Relaxed structures from a DFT study of N on O's site next to a vacancy of Al in LaAlO3 (R-3c)

They can include metastable forms and reference structures, such as a clean host or a free molecule. Learned potentials proposed many of the starting structures, and made any amorphous part.

A periodic cell (Al31La32NO95, charge +2), relaxed in HSE06:
159
Lattice="0 0 -13.0697 0 -12.3752 4.3566 -10.7172 6.1876 4.3566" pbc="T T T"
La -0.17 0.012 -9.898
O -1.228 -7.11 -9.781
La -2.64 -4.611 -9.785
O -0.142 -4.637 -9.782
O -3.933 -2.477 -9.79
O -1.255 -2.2 -9.827
O -2.816 -0.021 -9.783
Al -2.652 -7.721 -8.705
O -4.105 -4.032 -7.655
O -1.262 0.672 -7.673
O -7.838 3.073 -7.685
O -1.44 -8.645 -7.635
O -4.107 -8.339 -7.611
La -5.364 -6.184 -7.58
O -2.475 -6.165 -7.63
O -1.408 -3.668 -7.609
O -5.165 -1.558 -7.599
La -2.721 -1.558 -7.629
La -8.044 -1.529 -7.608
O -6.765 0.624 -7.632
O -4.038 0.896 -7.606
La -5.314 3.06 -7.646
O -9.439 5.323 -7.507
Al -0.052 -9.267 -6.556
Al -8.017 4.484 -6.613
Al -8.041 -4.644 -6.505
Al -2.683 -4.642 -6.538
Al -5.342 -0.008 -6.527
Al -0.089 -0.109 -6.447
O -1.348 -10.185 -5.503
La -2.687 -7.734 -5.45
O -0.224 -7.707 -5.454
O -3.946 -5.597 -5.485
O -9.279 -0.641 -5.476
La -8.026 1.473 -5.457
O -5.514 1.563 -5.471
O -3.975 -9.923 -5.43
O -5.572 -7.749 -5.392
O -6.624 -5.298 -5.447
O -1.263 -5.247 -5.438
La -0.017 -3.158 -5.401
La -10.714 -3.084 -5.438
O -8.198 -3.111 -5.425
La -5.373 -3.098 -5.43
O -2.872 -3.101 -5.441
O -6.612 -0.908 -5.441
O -1.268 -0.949 -5.424
O -3.923 -0.613 -5.44
O -9.248 3.725 -5.445
Al -2.678 -10.812 -4.367
Al -10.713 -6.179 -4.357
Al -0.007 -6.186 -4.358
Al -10.707 3.113 -4.368
Al -5.368 -6.179 -4.349
Al -8.04 -1.553 -4.345
Al -2.704 -1.55 -4.34
O -2.511 -9.283 -3.276
O -4.122 -7.105 -3.251
O -1.431 -6.815 -3.264
O -10.594 -4.636 -3.305
O -5.14 -4.625 -3.336
La -2.671 -4.641 -3.269
O -6.787 -2.459 -3.266
O -9.483 -2.177 -3.29
O -4.119 -2.152 -3.268
La -10.7 -0.013 -3.253
O -7.896 -0.002 -3.293
La -5.377 -0.011 -3.254
O -2.513 -0.002 -3.274
O -4.089 2.198 -3.276
O -6.74 2.38 -3.26
O -10.486 4.737 -3.33
La -8.061 -4.574 -3.19
O -1.441 -2.464 -3.238
O -9.438 2.217 -3.242
La -8.031 4.327 -3.18
O -6.837 -6.736 -3.138
Al -2.668 -7.742 -2.184
Al -5.333 -3.105 -2.191
Al -2.678 1.534 -2.195
Al -8.035 1.446 -2.142
O -0.012 -10.826 -1.237
O -6.505 -4.046 -1.155
La -2.687 -10.807 -1.087
O -3.932 -8.656 -1.092
O -1.257 -8.389 -1.101
O -6.649 -8.341 -1.071
La -5.307 -6.164 -1.14
O -2.829 -6.204 -1.066
La -0.005 -6.199 -1.094
O -1.215 -4.029 -1.055
O -9.464 -3.701 -1.106
O -3.865 -3.726 -1.14
O -5.519 -1.56 -1.068
La -2.695 -1.551 -1.09
O -0.136 -1.553 -1.056
O -9.302 0.603 -1.087
O -3.939 0.631 -1.098
O -6.605 0.907 -1.083
La -5.333 3.041 -1.063
O -8.191 3.07 -1.076
La -8.055 -1.751 -0.999
O -8.333 -6.045 -0.682
Al -5.345 -9.279 -0.014
Al -2.693 -4.637 -0.001
Al -5.369 -0.01 0
N -8.331 -5.419 0.396
O -1.41 -9.962 1.02
O -7.251 -5.525 1.003
O -4.256 -5.262 1.04
La -10.666 -3.062 1.021
La -5.466 -3.078 1.044
O -9.488 4.06 1.045
La -0.014 -12.365 1.148
La -2.641 -7.76 1.073
O -5.245 -7.696 1.079
O -1.485 -5.549 1.141
O -2.528 -3.104 1.086
La -0.03 -3.112 1.068
O -9.494 -0.893 1.113
O -4.116 -0.913 1.102
O -6.774 -0.598 1.121
O -1.431 -0.632 1.088
La -8.035 1.529 1.087
O -10.556 1.571 1.069
O -5.181 1.574 1.058
O -6.788 3.754 1.09
O -7.914 -3.007 1.211
Al -0.012 -6.188 2.187
Al -2.717 -1.572 2.164
Al -8.044 -1.513 2.222
Al -10.715 3.094 2.183
Al -5.374 3.094 2.182
Al -5.233 -6.262 2.277
O -9.236 -6.772 3.132
O -1.251 -11.472 3.237
O -6.596 -7.111 3.216
O -5.594 -4.663 3.195
O -6.615 2.146 3.233
O -9.273 2.482 3.233
O -2.829 -9.283 3.253
O -3.868 -6.808 3.276
O -9.298 -2.399 3.347
O -6.607 -2.142 3.328
O -8.217 0.015 3.275
La -5.358 -0.003 3.257
La -8.049 -4.539 3.374
Al -8.03 -7.711 4.338
Al -10.71 -3.076 4.346
Al -8.035 1.54 4.326
Al -5.356 -3.089 4.353
La -2.699 -10.814 5.419
O -7.881 -6.172 5.419
O -6.785 -3.731 5.446
O -9.479 0.932 5.436
O -9.472 -4.007 5.46
O -10.606 -1.539 5.455
La -8.046 -7.728 7.587
O -9.295 -5.583 7.622

A periodic cell (Al31La32NO95, charge +1, net moment 1 μB), relaxed in HSE06:
159
Lattice="0 0 -13.0697 0 -12.3752 4.3566 -10.7172 6.1876 4.3566" pbc="T T T"
Al -2.679 -1.555 -10.886
O -1.139 -7.043 -9.859
O -0.149 -4.593 -9.843
O -3.927 -2.457 -9.777
O -1.246 -2.155 -9.805
La -5.353 -0.059 -9.78
O -2.843 0.025 -9.827
La -0.063 -9.176 -9.745
La -2.626 -4.689 -9.734
O -6.6 2.154 -9.732
Al 0 -12.366 -8.712
Al -5.354 -3.095 -8.712
Al 0.001 -3.094 -8.71
Al -8.048 1.538 -8.689
La -0.19 -6.283 -7.7
O -4.152 0.945 -7.704
O -9.462 5.212 -7.656
La -2.616 -10.835 -7.599
La -5.382 -6.103 -7.602
O -4.143 -3.986 -7.597
O -1.444 -3.704 -7.645
La -2.68 -1.55 -7.622
O -5.207 -1.543 -7.618
O -6.819 0.588 -7.599
O -1.473 0.599 -7.576
O -7.861 3.058 -7.58
O -1.404 -8.778 -7.51
O -2.578 -6.103 -7.489
Al -8.036 4.628 -6.55
Al -2.694 -4.6 -6.496
Al -5.366 0.005 -6.541
Al -0.012 -0.002 -6.525
O -3.868 -9.808 -5.6
O -5.397 -7.704 -5.636
La -2.623 -7.669 -5.522
O -6.606 -5.269 -5.46
O -8.197 -3.083 -5.463
O -2.848 -3.05 -5.473
La -0.001 -3.11 -5.458
O -9.226 -0.609 -5.494
O -3.906 -0.587 -5.463
O -5.511 1.574 -5.477
La -8.061 -7.708 -5.439
O -0.142 -7.716 -5.443
O -9.295 -5.556 -5.428
O -3.943 -5.474 -5.359
O -1.252 -5.219 -5.39
La -5.361 -3.093 -5.434
O -6.568 -0.918 -5.398
O -1.219 -0.934 -5.417
La -8.055 1.538 -5.443
O -9.27 3.75 -5.409
La -10.706 6.175 -5.44
O -1.185 -10.24 -5.341
Al -2.668 -10.819 -4.364
Al -5.343 -6.179 -4.361
Al -0.001 -6.184 -4.352
Al -2.662 -1.559 -4.368
Al -8.048 -1.548 -4.358
O -6.782 -6.884 -3.359
O -2.545 -9.303 -3.25
La -0.009 -9.27 -3.268
O -4.132 -7.127 -3.263
O -1.438 -6.84 -3.29
La -8.041 -4.635 -3.271
La -2.681 -4.645 -3.261
O -1.429 -2.511 -3.278
O -9.48 -2.193 -3.301
O -4.112 -2.196 -3.287
O -2.473 -0.055 -3.262
O -7.88 -0.029 -3.255
La -5.395 -0.049 -3.293
O -9.503 2.146 -3.265
O -6.817 2.431 -3.308
O -10.548 4.636 -3.252
La -8.081 4.638 -3.3
La -5.357 -9.27 -3.221
O -10.518 -4.714 -3.205
O -5.232 -4.666 -3.216
O -6.796 -2.476 -3.25
O -4.118 2.139 -3.239
Al -2.698 1.415 -2.265
Al -2.685 -7.737 -2.193
Al -5.369 -3.101 -2.163
Al -0.004 -3.088 -2.178
Al -8.119 1.498 -2.211
Al -10.704 -3.124 -2.149
O -0.185 -1.484 -1.153
La -5.595 2.967 -1.193
La -2.683 -10.815 -1.125
O -0.196 -10.824 -1.064
O -3.925 -8.639 -1.06
O -1.259 -8.363 -1.088
O -6.59 -8.329 -1.092
O -8.189 -6.164 -1.143
La -5.358 -6.178 -1.106
O -2.841 -6.174 -1.107
La -0.003 -6.187 -1.088
O -1.25 -3.97 -1.059
O -9.257 -3.69 -1.092
O -3.938 -3.728 -1.063
La -2.684 -1.584 -1.073
La -8.05 -1.531 -1.098
O -5.501 -1.538 -1.094
O -3.924 0.664 -1.088
O -6.654 0.86 -1.1
O -8.176 3.099 -1.123
O -6.594 -4.002 -1.049
O -9.292 0.656 -1.037
Al -5.353 -9.28 -0.003
Al -0.002 -9.276 0.01
Al -8.04 -4.624 -0.008
Al -2.676 -4.641 0.015
Al -5.345 -0.002 0.003
O -5.149 1.636 1.046
O -5.205 -7.767 1.137
La -2.649 -7.686 1.068
O -6.819 -5.581 1.079
O -1.418 -5.552 1.058
O -9.489 -5.265 1.068
O -4.095 -5.345 1.131
O -7.854 -3.098 1.106
La -5.345 -3.1 1.096
O -2.542 -3.111 1.115
La -0.016 -3.098 1.095
O -9.456 -0.924 1.095
O -4.116 -0.92 1.099
O -1.433 -0.659 1.051
O -6.766 -0.602 1.105
O -10.546 1.518 1.148
La -8.096 1.511 1.092
O -6.728 3.702 1.073
O -9.448 3.985 1.06
O -1.501 -9.852 1.166
Al -5.448 -6.194 2.136
Al -8.036 -1.551 2.179
Al -5.475 2.999 2.257
O -1.317 -11.323 3.311
O -6.597 -7.093 3.297
O -3.887 -6.87 3.315
O -9.273 -6.792 3.264
O -5.497 -4.672 3.26
La -8.052 -4.624 3.266
O -9.283 -2.481 3.266
O -6.601 -2.184 3.263
O -8.21 0.009 3.257
O -9.273 2.513 3.274
O -3.147 -8.931 3.452
N -3.726 -7.946 4.12
Al -8.03 -7.728 4.354
La -10.679 -6.201 5.429
O -9.485 -4.032 5.443
O -6.794 -3.76 5.417
O -10.527 -1.545 5.404
O -9.483 0.927 5.41
O -7.887 -6.21 5.475
La -8.045 -1.56 5.456
Al -8.067 -4.629 6.543
Al -10.687 0.013 6.502

A periodic cell (Al31La32NO95, charge -3, net moment 1 μB), relaxed in HSE06:
159
Lattice="0 0 -13.0697 0 -12.3752 4.3566 -10.7172 6.1876 4.3566" pbc="T T T"
O -1.434 -0.601 -11.972
O -1.137 -7.066 -9.884
O -0.181 -4.618 -9.797
O -1.23 -2.146 -9.807
La -5.334 -0.012 -9.805
O -2.863 -0.024 -9.774
La -0.006 -0.007 -9.806
La -0.135 -9.204 -9.724
La -2.68 -4.787 -9.733
Al -2.676 1.543 -8.705
Al -10.713 6.18 -8.709
La -2.666 -10.705 -7.671
La -0.134 -6.257 -7.69
N -4.188 -8.297 -7.556
O -2.463 -6.008 -7.579
O -4.116 -3.965 -7.619
O -6.794 -3.68 -7.614
O -1.407 -3.611 -7.573
La -8.041 -1.557 -7.614
O -5.173 -1.526 -7.634
La -2.688 -1.538 -7.634
O -6.805 0.599 -7.619
O -1.441 0.604 -7.603
O -4.113 0.934 -7.605
O -9.476 0.967 -7.625
O -7.828 3.091 -7.63
O -9.467 5.226 -7.633
O -1.328 -8.734 -7.546
Al -2.671 -4.581 -6.507
Al -5.361 0.002 -6.531
Al -8.035 4.635 -6.544
La -2.688 -7.719 -5.649
O -5.541 -7.761 -5.451
O -1.24 -0.958 -5.453
O -9.229 -0.593 -5.471
O -5.564 1.548 -5.457
O -9.276 3.702 -5.451
O -1.217 -10.247 -5.399
O -3.942 -9.949 -5.416
O -0.163 -7.728 -5.423
O -3.944 -5.549 -5.444
O -6.618 -5.249 -5.428
O -1.247 -5.218 -5.391
O -8.242 -3.099 -5.441
La -5.367 -3.107 -5.45
O -2.889 -3.081 -5.422
O -6.585 -0.953 -5.441
O -3.919 -0.598 -5.442
La -8.041 1.553 -5.431
Al -5.35 -6.187 -4.37
Al -0.002 -6.185 -4.353
Al -8.036 -1.55 -4.36
Al -2.679 -1.542 -4.353
Al -10.712 3.101 -4.35
Al -5.361 3.094 -4.361
La -5.331 -9.273 -3.27
O -2.5 -9.291 -3.255
La -0.027 -9.264 -3.267
O -4.113 -7.108 -3.269
O -6.787 -6.803 -3.278
La -2.676 -4.664 -3.267
La -8.031 -4.641 -3.286
O -5.168 -4.635 -3.271
O -6.788 -2.493 -3.272
O -1.443 -2.491 -3.261
O -9.443 -2.157 -3.259
O -4.122 -2.132 -3.26
O -7.826 -0.007 -3.262
La -5.367 0.011 -3.258
O -2.466 0.001 -3.283
O -4.112 2.134 -3.315
O -9.474 2.151 -3.27
O -6.806 2.475 -3.289
La -8.026 4.624 -3.263
O -10.493 4.668 -3.284
O -1.406 -6.794 -3.232
O -10.484 -4.679 -3.245
Al -0.002 -12.372 -2.176
Al -2.68 -7.734 -2.178
Al -5.359 -3.094 -2.179
Al 0.001 -3.094 -2.176
Al -8.041 1.546 -2.18
Al -2.688 1.508 -2.191
Al -10.685 -3.114 -2.147
La -2.683 -10.798 -1.083
O -0.199 -10.838 -1.076
O -3.952 -8.67 -1.12
O -1.247 -8.368 -1.101
O -6.613 -8.343 -1.098
O -8.238 -6.187 -1.098
La -5.335 -6.202 -1.094
O -2.866 -6.176 -1.108
La -0.03 -6.206 -1.085
O -6.595 -4.052 -1.095
O -1.24 -4.034 -1.093
O -9.264 -3.696 -1.083
O -3.912 -3.689 -1.113
O -5.581 -1.566 -1.077
La -2.672 -1.552 -1.075
O -0.192 -1.56 -1.08
La -8.055 -1.529 -1.1
O -3.945 0.535 -1.128
O -9.276 0.621 -1.071
O -6.606 0.944 -1.085
La -10.708 3.09 -1.095
O -8.248 3.103 -1.098
Al -0.004 -9.277 0.004
Al -8.038 -4.638 -0.003
Al -2.685 -4.641 -0.004
Al -5.364 -0.009 -0.006
Al -8.043 4.643 0.003
O -4.156 -5.221 1.023
O -1.416 -9.888 1.104
O -5.203 -7.738 1.062
O -6.819 -5.584 1.081
O -1.439 -5.556 1.076
O -9.48 -5.225 1.095
O -7.831 -3.091 1.084
La -5.351 -3.086 1.091
O -2.49 -3.077 1.063
La -0.022 -3.093 1.098
O -4.123 -0.953 1.09
O -9.463 -0.934 1.09
O -6.799 -0.612 1.095
La -8.048 1.528 1.073
O -5.178 1.503 1.094
O -10.514 1.551 1.101
O -6.851 3.66 1.112
O -9.492 4.048 1.087
La -2.691 -7.733 1.325
Al -5.398 -6.161 2.141
Al -2.678 -1.552 2.179
Al -8.042 -1.548 2.179
Al -5.393 3.015 2.201
O -2.892 -9.418 3.235
O -4.028 -6.727 3.161
O -5.589 -4.598 3.244
O -9.287 -2.504 3.241
O -1.236 -11.47 3.27
La -5.266 -9.203 3.334
O -6.64 -7.117 3.258
O -9.293 -6.789 3.272
La -8.05 -4.642 3.277
O -3.927 -2.486 3.258
O -6.613 -2.135 3.276
O -8.254 -0.006 3.276
O -6.609 2.12 3.274
O -9.272 2.496 3.265
Al -5.36 -3.076 4.35
Al -8.042 1.543 4.358
O -7.843 -6.188 5.445
La -5.248 -6.192 5.362
O -9.456 -4.034 5.423
O -10.49 -1.524 5.388
La -10.707 -6.167 5.457
Al -8.042 -4.64 6.536
Al -10.684 0.02 6.508
La -8.027 -7.73 7.605
O -9.278 -5.606 7.615

A periodic cell (Al31La32NO95, charge +2), relaxed in DD-r2SCAN (22.6% exact exchange):
159
Lattice="0 0 -13.0462 0 -12.3347 4.3487 -10.6821 6.1673 4.3487" pbc="T T T"
Al -0.012 -6.165 -10.864
La -0.146 0.021 -9.874
O -1.243 -7.054 -9.766
La -2.636 -4.597 -9.771
O -0.102 -4.622 -9.762
O -3.937 -2.439 -9.777
O -1.265 -2.222 -9.812
O -2.771 -0.022 -9.759
Al -2.644 -7.695 -8.689
O -1.237 0.715 -7.651
O -7.866 3.075 -7.681
O -1.416 -8.566 -7.609
O -4.076 -8.34 -7.597
La -5.343 -6.163 -7.568
O -2.516 -6.135 -7.63
O -4.075 -3.972 -7.633
O -1.386 -3.678 -7.595
La -2.715 -1.553 -7.619
La -8.015 -1.521 -7.595
O -5.193 -1.54 -7.602
O -6.725 0.671 -7.608
O -4.008 0.869 -7.59
La -5.3 3.055 -7.631
O -9.387 5.356 -7.488
Al -7.997 4.475 -6.603
Al -0.051 -9.238 -6.545
Al -8.014 -4.626 -6.494
Al -2.673 -4.625 -6.527
Al -5.325 -0.005 -6.516
Al -0.09 -0.1 -6.436
O -1.358 -10.12 -5.492
O -3.947 -5.546 -5.474
O -9.266 -0.673 -5.47
O -3.978 -9.929 -5.429
O -5.51 -7.726 -5.377
La -2.673 -7.707 -5.438
O -0.169 -7.693 -5.429
O -6.617 -5.317 -5.445
O -1.272 -5.273 -5.443
La -10.68 -3.075 -5.43
O -8.129 -3.102 -5.408
La -5.352 -3.085 -5.423
O -2.815 -3.096 -5.421
La -0.018 -3.147 -5.397
O -6.609 -0.875 -5.434
O -1.281 -0.913 -5.418
O -3.931 -0.658 -5.442
La -8.002 1.472 -5.446
O -5.45 1.553 -5.447
O -9.236 3.749 -5.438
Al -2.668 -10.774 -4.36
Al -10.679 -6.156 -4.351
Al -0.004 -6.164 -4.35
Al -10.672 3.107 -4.362
Al -5.349 -6.156 -4.342
Al -8.013 -1.546 -4.337
Al -2.694 -1.543 -4.335
O -2.549 -9.245 -3.277
O -1.407 -6.82 -3.259
O -10.61 -4.609 -3.316
O -5.165 -4.603 -3.334
La -2.663 -4.622 -3.265
O -6.745 -2.409 -3.254
O -9.432 -2.196 -3.28
O -4.084 -2.174 -3.262
O -7.909 0.005 -3.294
O -2.554 0.012 -3.284
O -4.059 2.241 -3.258
O -6.708 2.356 -3.256
O -10.482 4.734 -3.33
O -4.089 -7.039 -3.24
La -8.034 -4.56 -3.187
O -1.417 -2.407 -3.224
La -10.668 -0.014 -3.249
La -5.356 -0.013 -3.248
O -9.396 2.239 -3.233
La -7.997 4.321 -3.173
O -6.793 -6.743 -3.135
Al -2.659 -7.715 -2.18
Al -5.314 -3.092 -2.189
Al -2.669 1.532 -2.19
Al -8.009 1.444 -2.14
O -6.5 -4.001 -1.151
La -2.684 -10.771 -1.085
O -3.937 -8.595 -1.089
O -6.642 -8.352 -1.081
O -1.269 -8.4 -1.107
O -2.781 -6.186 -1.057
La -0.002 -6.172 -1.092
La -5.285 -6.142 -1.136
O -1.232 -3.982 -1.057
O -9.444 -3.745 -1.125
O -3.871 -3.75 -1.142
O -5.454 -1.556 -1.063
La -2.685 -1.544 -1.087
O -9.288 0.637 -1.084
O -3.942 0.661 -1.096
O -6.599 0.867 -1.09
La -5.314 3.032 -1.06
O -8.123 3.058 -1.07
La -8.027 -1.752 -1.001
O -0.086 -1.553 -1.044
O -8.252 -6.025 -0.677
Al -5.328 -9.245 -0.013
Al -2.683 -4.618 -0.002
Al -5.351 -0.007 -0.001
N -8.266 -5.396 0.395
O -1.387 -9.951 1.025
O -7.187 -5.478 1.003
O -4.221 -5.267 1.043
La -5.439 -3.063 1.044
La -10.626 -3.047 1.027
O -9.439 4.019 1.042
La -0.012 -12.324 1.139
O -5.274 -7.662 1.069
La -2.631 -7.731 1.072
O -1.46 -5.489 1.141
O -2.561 -3.084 1.076
La -0.03 -3.099 1.068
O -4.083 -0.869 1.106
O -9.442 -0.84 1.122
O -1.406 -0.657 1.087
O -6.736 -0.63 1.113
La -8.01 1.523 1.083
O -10.569 1.575 1.057
O -5.209 1.572 1.052
O -6.748 3.781 1.094
O -7.938 -2.997 1.203
Al -2.703 -1.561 2.162
Al -8.019 -1.508 2.217
Al -10.679 3.087 2.178
Al -5.355 3.085 2.179
Al -5.221 -6.243 2.27
O -9.22 -6.782 3.121
O -10.66 -4.63 3.132
O -1.264 -11.482 3.218
O -6.591 -7.055 3.214
O -5.534 -4.65 3.197
O -6.611 2.175 3.23
O -9.261 2.428 3.215
O -2.771 -9.26 3.261
O -3.876 -6.831 3.259
O -9.286 -2.362 3.339
O -6.602 -2.176 3.307
O -8.138 0.009 3.28
La -5.343 0.001 3.252
La -8.018 -4.524 3.366
Al -8.003 -7.684 4.332
Al -10.676 -3.064 4.339
Al -5.34 -3.076 4.344
Al -8.008 1.538 4.318
La -2.689 -10.778 5.414
O -7.897 -6.145 5.404
O -6.744 -3.744 5.437
O -10.612 -1.527 5.438
O -9.431 0.9 5.426
O -9.421 -3.952 5.455
La -8.018 -7.702 7.573
O -9.28 -5.531 7.609

A periodic cell (Al31La32NO95, charge +1, net moment 1 μB), relaxed in DD-r2SCAN (22.6% exact exchange):
159
Lattice="0 0 -13.0462 0 -12.3347 4.3487 -10.6821 6.1673 4.3487" pbc="T T T"
O -1.163 -6.993 -9.853
O -0.113 -4.582 -9.822
O -3.934 -2.42 -9.767
O -1.259 -2.179 -9.79
O -2.8 0.021 -9.806
La -0.067 -9.146 -9.728
La -2.62 -4.689 -9.72
O -6.6 2.181 -9.729
Al -5.334 -3.083 -8.698
Al 0 -3.085 -8.697
Al -8.02 1.535 -8.676
La -0.189 -6.262 -7.683
O -4.116 0.917 -7.686
La -2.605 -10.802 -7.588
La -5.352 -6.084 -7.588
O -4.107 -3.931 -7.58
O -1.419 -3.721 -7.63
La -8.017 -1.549 -7.602
O -5.226 -1.532 -7.613
La -2.669 -1.545 -7.613
O -6.773 0.628 -7.59
O -1.445 0.631 -7.567
O -7.872 3.057 -7.579
O -9.412 5.235 -7.639
O -1.383 -8.713 -7.496
O -2.61 -6.079 -7.484
Al -2.686 -4.583 -6.487
Al -5.348 0.008 -6.533
Al -0.01 -0.001 -6.515
Al -8.008 4.615 -6.54
O -3.873 -9.807 -5.588
O -5.347 -7.683 -5.613
La -2.612 -7.648 -5.507
O -6.602 -5.283 -5.451
O -8.137 -3.075 -5.45
La -0.003 -3.097 -5.45
O -2.797 -3.046 -5.455
O -9.222 -0.638 -5.478
O -3.914 -0.622 -5.457
O -5.457 1.565 -5.464
O -0.105 -7.696 -5.426
O -9.281 -5.511 -5.425
O -3.95 -5.427 -5.356
O -1.262 -5.239 -5.391
La -5.344 -3.079 -5.427
O -6.572 -0.884 -5.4
O -1.236 -0.897 -5.415
La -8.03 1.533 -5.434
O -9.259 3.765 -5.408
La -10.671 6.156 -5.432
O -1.201 -10.179 -5.342
Al -2.657 -10.782 -4.358
Al -5.325 -6.156 -4.354
Al -2.652 -1.551 -4.362
Al -8.021 -1.541 -4.351
Al -10.68 -6.156 -4.35
O -2.566 -9.266 -3.253
La -0.004 -9.24 -3.263
O -4.096 -7.069 -3.26
O -6.737 -6.884 -3.345
O -1.412 -6.84 -3.281
La -8.014 -4.617 -3.268
La -2.67 -4.625 -3.257
O -1.4 -2.46 -3.274
O -9.427 -2.213 -3.289
O -4.077 -2.216 -3.277
O -7.884 -0.024 -3.255
La -5.375 -0.046 -3.291
O -2.504 -0.045 -3.265
O -9.447 2.178 -3.261
O -6.775 2.398 -3.3
O -10.547 4.624 -3.252
La -8.053 4.624 -3.294
La -5.337 -9.238 -3.223
O -10.518 -4.689 -3.211
O -5.247 -4.646 -3.216
O -6.752 -2.433 -3.249
O -4.085 2.167 -3.24
Al -2.693 1.42 -2.26
Al -2.674 -7.71 -2.191
Al -5.35 -3.09 -2.161
Al -0.002 -3.076 -2.177
Al -8.089 1.496 -2.208
Al -10.668 -3.113 -2.145
La -5.562 2.959 -1.195
La -2.673 -10.782 -1.123
O -0.157 -10.79 -1.062
O -3.929 -8.583 -1.066
O -1.27 -8.366 -1.09
O -6.587 -8.337 -1.094
La -5.341 -6.159 -1.107
O -2.798 -6.156 -1.102
La 0 -6.165 -1.089
O -8.125 -6.149 -1.133
O -6.594 -3.957 -1.056
O -1.268 -3.93 -1.069
O -9.246 -3.716 -1.092
O -3.945 -3.749 -1.061
La -2.675 -1.577 -1.075
La -8.025 -1.532 -1.099
O -5.45 -1.534 -1.091
O -0.148 -1.485 -1.142
O -3.93 0.685 -1.095
O -6.641 0.841 -1.098
O -8.123 3.085 -1.114
O -9.278 0.677 -1.046
Al -5.335 -9.249 -0.008
Al 0 -9.244 0.009
Al -8.011 -4.608 -0.01
Al -2.665 -4.626 0.012
Al -10.68 0.005 0.001
Al -5.325 0 -0.001
O -5.157 1.634 1.041
O -5.222 -7.736 1.124
La -2.635 -7.663 1.065
O -6.771 -5.522 1.078
O -1.39 -5.498 1.051
O -4.057 -5.358 1.137
O -9.435 -5.276 1.07
O -7.866 -3.081 1.095
La -5.327 -3.087 1.092
O -2.564 -3.097 1.104
La -0.012 -3.086 1.092
O -9.405 -0.883 1.095
O -4.082 -0.884 1.093
O -1.41 -0.678 1.052
O -6.725 -0.624 1.101
O -10.543 1.523 1.131
La -8.067 1.51 1.085
O -6.673 3.733 1.065
O -9.39 3.949 1.069
O -1.473 -9.847 1.162
Al -5.428 -6.173 2.129
Al -2.67 -1.552 2.178
Al -8.008 -1.544 2.173
Al -5.455 2.996 2.25
O -6.594 -2.213 3.25
O -1.324 -11.321 3.296
O -6.592 -7.045 3.279
O -3.882 -6.905 3.316
O -9.26 -6.804 3.256
O -5.432 -4.668 3.264
La -8.026 -4.61 3.262
O -9.268 -2.444 3.258
La -5.335 -0.056 3.278
O -8.143 0.005 3.255
O -9.265 2.466 3.266
O -3.082 -8.944 3.431
N -3.656 -7.966 4.123
Al -8 -7.7 4.345
La -10.648 -6.175 5.422
O -9.435 -3.985 5.434
O -6.752 -3.77 5.41
O -10.526 -1.536 5.392
O -9.427 0.894 5.405
O -7.89 -6.182 5.455
Al -8.038 -4.614 6.529
Al -10.653 0.016 6.489
La -8.037 -7.683 7.616
